First-principles data

monoclinic ZrHfSi<sub>2</sub>O<sub>8</sub> (Pm, no. 6)
functional: r2SCAN
E<sub>f</sub>: -3.28 eV atom⁻¹

orthorhombic Sn<sub>2</sub>InAu<sub>4</sub>Sb (Pmm2, no. 25)
functional: r2SCAN+rVV10
E<sub>f</sub>: -0.10 eV atom⁻¹